Computed values

We ran PBE on Sc₄InB₂N₇ (No. 8) and found that its average volume per atom is 11.8 Å^3/atom.
When a (111)-oriented surface of L12 Fe₃Pd (No. 221) (film 6.5 angstroms in thickness) is calculated with PBEsol (remark: doubtful: it includes the strain energy of another functional's geometry), the surface formation energy is 2.16 J/m^2.
As measured, Al (Fm-3m) has a mean surface energy of 1.08 J/m² (polycrystal). We ran rSCAN on the (111) surface of Al (Fm-3m) (11.5 Å film) and found that its surface formation energy is 0.90 J/m^2.
We ran PBEsol on a neutral S-on-Te antisite (site 2 of 3) in Hg2Zn2STe3 (Pm) (32-atom cell) and found that its average nearest-neighbor outward relaxation at the defect site is -0.213 Å and its maximum atomic displacement in the host lattice is 0.235 Å.
We ran rigid-ion Morse (force field) on SnSiO₄ (No. 4) (remark: doubtful: it relaxed to a cell whose proportions differ from the given one's by over 8%) and found that its average volume per atom is 14.5 Å^3/atom.
We ran PBE on Na₁₂Au₂CuAgO₈ (No. 38) and found that its formation energy per atom is -1.08 eV atom⁻¹.
We ran PBE on a (11-20)-oriented surface of Zr₃NbC₄ (No. 166) (film 4.9 angstroms in thickness) and found that its work function is 3.54 eV.
We ran r²SCAN on AlSc₄N₅ (No. 87) and found that its formation energy per atom is -1.96 eV atom⁻¹.
We ran rigid-ion Morse (force field) on a (001)-oriented surface of Al₄SiO₈ (No. 12) (film 14.8 angstroms in thickness) and found that its surface formation energy is 2.60 J/m^2.
We ran PBE+D3(BJ) on antimony at the carbon position (Sb_C) in CSi₃ (No. 160) (on 1 of 7 sublattice sites) and found that its density of electronic states g(E) within roughly 0.4 eV on either side of the Fermi level is 0.184 states/eV per atom.
When a (11-20)-oriented surface of PbSnSe₂ (No. 166) (film 6.4 angstroms in thickness) is calculated with PBEsol, the work function is 4.18 eV.
When a sheet of HfZr2Se6 (R-3) (3 layers) is calculated with PBE+D3(BJ), the VBM depth below vacuum is 5.46 eV.
We ran vdW-DF-C09 on a neutral Hf vacancy in HfTa2C3 (Immm) (30-atom cell) and found that its density of electronic states g(E) within roughly 0.4 eV on either side of the Fermi level is 0.238 states/eV per atom.
We ran r²SCAN on a 2D slab of In₂SSe₂ (remark: doubtful) and found that its VBM depth below vacuum is 6.55 eV.
We ran LDA on indium at the mercury position (In_Hg) in Hg₂ZnTe₃ (No. 5) (on 1 of 8 sublattice sites) (remark: doubtful: it includes the strain energy of another functional's geometry) and found that its ΔE_sub is 0.07 eV.
When the (001) surface of NiB (Cmcm) (8.9 Å film) is calculated with PBE, the density of electronic states g(E) within roughly 0.2 eV on either side of the Fermi level is 0.289 states/eV per atom.
We ran PBE on the (010) surface of WMoSi4 (Pmmn) (3.9 Å film) and found that its density of electronic states g(E) within roughly 0.2 eV on either side of the Fermi level is 1.164 states/eV per atom.
We ran PBEsol on lead at the tantalum position (Pb_Ta) (site 2 of 2) in Ta₃NbC₄ (No. 65) (on 1 of 12 sublattice sites) and found that its ΔE_sub is 7.98 eV.
We ran PBEsol on TiMoC₂ (No. 166) and found that its average volume per atom is 10.0 Å^3/atom.
We ran PBEsol on ThAl₂Pt (No. 63) and found that its density of electronic states g(E) within roughly 0.4 eV on either side of the Fermi level is 0.617 states/eV per atom, its G_VRH is 43.08 GPa, its Hill Young's modulus E_H is 115.2 GPa, its max. Γ phonon freq. (computed cell) is 348.7 cm^-1, its ν_VRH is 0.337 and its polycrystalline longitudinal elastic wave velocity v_l is 4.168 km s⁻¹.
When Bi substituting for Ge (site 2 of 3) in GeSi3 (R3) (1 in 6) is calculated with PET-OMAD-S (machine-learned potential), the ΔE_sub is 1.33 eV.
We ran LDA on a (001)-oriented surface of β-Na₃SbS₄ (film 14.2 angstroms in thickness) and found that its computed lowest direct bandgap is 1.878 eV.
When a 2D slab of SnGeSb₄Te₈ (No. 12) (2-layer) is calculated with HSE06@PBE, the electron affinity (EA) is 4.07 eV.
We ran PBE on TaNbP₂ (No. 44) and found that its average volume per atom is 16.0 Å^3/atom.